First-principles data

CuMgO2 [Cmme, orthorhombic], -3% [010] uniaxial strain; HSE06 hybrid DFT; DOS within ~0.2 eV of EF 0.124 states/eV per atom; strain energy Es 7.843 meV atom⁻¹; uniaxial tensile stress (negative in compression) -9.468 GPa
SnZr2N [R3m, rhombohedral]; LDA+SOC; DOS within ~0.2 eV of EF 0.404 states/eV per atom; ⟨vF⟩ 5.951 10⁵ m/s
Ir2ZrCa [P4/mmm, tetragonal]; optB86b-vdW (remark: doubtful); DOS within ~0.2 eV of EF 0.390 states/eV per atom; ⟨vF⟩ 5.154 10⁵ m/s
SnCu2Au2Sb [I4mm, tetragonal], +2% isotropic strain within the (001) plane; r2SCAN+SOC; DOS within ~0.2 eV of EF 0.276 states/eV per atom
AlRu3Ti2 [P4/mmm, tetragonal], +3.6% isotropic strain within the (001) plane; DFT (PBEsol); DOS within ~0.2 eV of EF 0.481 states/eV per atom; strain energy Es 47.84 meV atom⁻¹; avg. in-plane stress (+ = tension) 14.60 GPa
SnGe9 [R3m]; HSE06 hybrid DFT; DOS within ~0.2 eV of EF 0.011 states/eV per atom
ZnPd7 [Fm-3m, cubic], at the lattice parameters of Au7Zn; DFT-LDA; DOS within ~0.2 eV of EF 1.819 states/eV per atom
InZrY [P6_3/mmc, hexagonal]; DFT (PBEsol); DOS within ~0.2 eV of EF 1.418 states/eV per atom; arithmetic mean of the Voigt and Reuss shear moduli 35.34 GPa; VRH Young's modulus 92.32 GPa; elastic stiffness coefficient c11 124.6 GPa; elastic stiffness coefficient c12 76.26 GPa; elastic stiffness coefficient c13 36.84 GPa
Al3N2As [P3m1]; BEEF-vdW; DOS within ~0.2 eV of EF 0.171 states/eV per atom
LaMg3Ca2 [P4/mmm, tetragonal]; r2SCAN+rVV10; DOS within ~0.2 eV of EF 0.936 states/eV per atom
Ta3Cu2 [P-3m1, trigonal]; LAK; DOS within ~0.2 eV of EF 0.666 states/eV per atom
NbTa3 [Fm-3m, cubic]; rev-vdW-DF2; DOS within ~0.2 eV of EF 1.401 states/eV per atom; ⟨vF⟩ 5.541 10⁵ m/s; arithmetic mean of the Voigt and Reuss shear moduli 60.11 GPa; VRH Young's modulus 163.2 GPa; elastic stiffness coefficient c11 270.6 GPa; elastic stiffness coefficient c12 151.3 GPa
Cu3Nb4 [P6/mmm, hexagonal]; DFT-LDA; DOS within ~0.2 eV of EF 0.932 states/eV per atom
In4BPSb4 [R3m, rhombohedral]; r2SCAN meta-GGA; DOS within ~0.2 eV of EF 0.116 states/eV per atom
ZnV3 [P4/mmm, tetragonal], at the lattice parameters of V3Al; BEEF-vdW; DOS within ~0.2 eV of EF 0.992 states/eV per atom; ⟨vF⟩ 2.536 10⁵ m/s
L12 Ni3Ge [Pm-3m, cubic], -0.8% [111] uniaxial strain; r2SCAN+rVV10; DOS within ~0.2 eV of EF 0.573 states/eV per atom; ⟨vF⟩ 1.533 10⁵ m/s; strain energy Es 0.706 meV atom⁻¹; uniaxial tensile stress (negative in compression) -2.589 GPa
SnMn2S4 [Cmmm, orthorhombic]; DFT-LDA; DOS within ~0.2 eV of EF 0.088 states/eV per atom; largest atomic spin magnetic moment 4.170 μ_B
NiY [Cmcm, orthorhombic]; rev-vdW-DF2 (remark: doubtful: it relaxed to a cell whose proportions differ from the given one's by over 8%); DOS within ~0.2 eV of EF 0.759 states/eV per atom; ⟨vF⟩ 3.839 10⁵ m/s
TaTi2InB [P4/mmm]; TM; DOS within ~0.2 eV of EF 0.659 states/eV per atom
WRu2Ni [I4/mmm], on the lattice of WCo2Ni; SCAN; DOS within ~0.2 eV of EF 0.814 states/eV per atom; ⟨vF⟩ 4.924 10⁵ m/s; largest atomic spin magnetic moment 0.000 μ_B
Ir3Ru3MoTa [P-6m2, hexagonal]; OFR2; DOS within ~0.2 eV of EF 0.758 states/eV per atom
CdAuLaGe2 [I-4m2, tetragonal]; HSE06 hybrid DFT; DOS within ~0.2 eV of EF 0.396 states/eV per atom
Ti4GePN2 [P-6m2], on the lattice of V4GePN2; WC; DOS within ~0.2 eV of EF 0.383 states/eV per atom
Sn2AgCo [P-3m1, trigonal]; HSE06 hybrid DFT; DOS within ~0.2 eV of EF 0.437 states/eV per atom; ⟨vF⟩ 8.099 10⁵ m/s